Calculations on the transition state for fluorine diffusion into Si-terminated tetragonal MoSi2(112) (weakest-bound atom of a 4.8 atoms/nm² F adlayer (4 per supercell), between its preferred adsorption site and its preferred subsurface site in the top 2.15 Å, others still adsorbed) with rev-vdW-DF2 (remark: the highest saddle may be that of a move along the surface; the saddle leads to a state with a displaced host atom) yield a magnitude of the largest host-atom displacement from all F in the simulation cell of 2.80 Å and an elastic energy stored in the cell's host lattice by all its fluorine atoms of 3.46 eV.
With rev-vdW-DF2, we obtain for Rh(100) with P at the transition state for inward diffusion (1.7 P/nm², most stable surface site ↔ most stable subsurface site at 2.15–4.3 Å depth) (remark: the saddle leads to a state with a displaced host atom) a maximal displacement magnitude among host atoms of 2.84 Å and a host deformation energy of 4.07 eV.
Calculations on O at a subsurface interstitial site of the Co/Si-terminated CoSi2(110) surface (energetically most favourable site up to 2.15 Å into the slab, at 1.2 O atoms per square nanometre) with rev-vdW-DF2 yield a maximal displacement magnitude among host atoms of 0.38 Å and a host deformation energy of 1.35 eV.
With rev-vdW-DF2, we obtain for atomic C on the Si-terminated C49-TiSi2(021) surface (axes a < c < b, 1.2 C atoms/nm², most stable site) (remark: the real surface would probably be partly covered by its own adatoms) a maximal displacement magnitude among host atoms of 0.16 Å and a host deformation energy of 0.21 eV.
With rev-vdW-DF2, we obtain for the saddle-point geometry for C migrating into the ferromagnetic Co(0001) surface (C at 2.1 at./nm², between its strongest binding sites on the surface and within 2.15 Å below it) a maximal displacement magnitude among host atoms of 0.29 Å and a host deformation energy of 1.06 eV.
With rev-vdW-DF2, we obtain for the transition state for fluorine diffusion into Si-terminated tetragonal WSi2(112) (weakest-bound atom of a 4.8 atoms/nm² F adlayer (4 per supercell), between its preferred adsorption site and its preferred subsurface site in the top 2.15 Å, others still adsorbed) (remark: the saddle leads to a state with another adatom moved) a magnitude of the largest host-atom displacement from all F in the simulation cell of 2.38 Å and an elastic energy stored in the cell's host lattice by all its fluorine atoms of 3.53 eV.
With rev-vdW-DF2, we obtain for Si-terminated PtSi(011) with subsurface interstitial P (b < a < c setting, P coverage 1.3 nm⁻², lowest-energy site ≤ 2.37 Å deep) (remark: metastable, as a structure with a displaced host atom lies over 1 eV lower) a maximal displacement magnitude among host atoms of 1.15 Å and a host deformation energy of 2.75 eV.
With rev-vdW-DF2, we obtain for Ti(0001) with Cl at the transition state for inward diffusion (Cl coverage 1.9 atoms/nm², between the most stable subsurface sites at depths of up to 2.15 Å and 2.15–4.3 Å) (remark: magnetic, but relaxed without spin; a whole plane shifted sideways, so it may depend on the slab's size) a maximal displacement magnitude among host atoms of 0.95 Å and a host deformation energy of 2.22 eV.
With rev-vdW-DF2, we obtain for the TS geometry for migration of atomic chlorine into the Al3Ta(110) surface terminated by Al (1.4 Cl/nm², most stable surface site ↔ most stable subsurface site at 2.15–5 Å depth) (remark: the saddle leads to a state with a displaced host atom) a maximal displacement magnitude among host atoms of 1.29 Å and a host deformation energy of 3.71 eV.
With rev-vdW-DF2, we obtain for the surface-bound F atom on the Sc-terminated ScSi(010) slab (axes c < a < b, the most weakly bound atom of an adsorbed layer of 5.2 F atoms/nm² (3 per cell), with the others left on the surface, most stable site) a magnitude of the largest host-atom displacement from all F in the simulation cell of 0.35 Å and an elastic energy stored in the cell's host lattice by all its fluorine atoms of 1.19 eV.
Calculations on the transition state for diffusion of N into the Al-terminated NiAl(100) surface (1.5 N atoms/nm², between its most stable site on the surface and that up to 2.15 Å deep) with rev-vdW-DF2 yield a maximal displacement magnitude among host atoms of 0.43 Å and a host deformation energy of 0.90 eV.
Calculations on subsurface H interstitial in Ru(10-10) (hydrogen overlayer of 14.4 atoms/nm² (10 per cell), most loosely bound atom at its most stable interstitial site 2.15–4.3 Å deep, others left adsorbed) with rev-vdW-DF2 yield a magnitude of the largest host-atom displacement from all H in the simulation cell of 0.13 Å and an elastic energy stored in the cell's host lattice by all its hydrogen atoms of 0.30 eV.
With rev-vdW-DF2, we obtain for F at a subsurface interstitial site of the Si/Ti-terminated TiSi(210) surface (axes b < c < a, the most weakly bound atom of an adsorbed layer of 10.3 F atoms/nm² (10 per cell), with the others left on the surface, most stable site 2.15 to 4.3 Å deep) a magnitude of the largest host-atom displacement from all F in the simulation cell of 0.64 Å and an elastic energy stored in the cell's host lattice by all its fluorine atoms of 3.20 eV.